DFT results

elemental tantalum in Im-3m, Ru_Ta at the 1/2⟨111⟩ screw dislocation, Burgers vector 1/2⟨111⟩, line along ⟨111⟩, one defect per 8.5 Å of line | DFT-PBEsol | nearest-neighbor distance of Ru at the dislocation core: 2.72 Å | Löwdin charge on Ru at the dislocation core: 0.19 e | distance r from the core center, most stable site: 5.8 Å | Voronoi excess volume of its most favourable core site before segregation: -0.3 %
amorphous Zn₂SiO₄ with one added Ru atom, charge +1, mean over cells' lowest sites | DFT-r2SCAN (remark: this method missed its lab check; a learned potential made the glass) | shortest Ru–X distance (X = any atom): 2.04 Å
one Ru interstitial in carbon-doped oxide (SiCOH) with one in four bridges being CH₂, charge +2, mean over cells' lowest sites | DFT-r2SCAN (remark: this method missed its lab check; the glass is a bond-switching model) | shortest Ru–X distance (X = any atom): 2.24 Å
extra Ru atom in borophosphosilicate glass at a 3:2:14 ratio of B to P to Si, charge +1, mean over cells' lowest sites | DFT-r2SCAN (remark: this method missed its lab check; the glass is a bond-switching model) | shortest Ru–X distance (X = any atom): 2.20 Å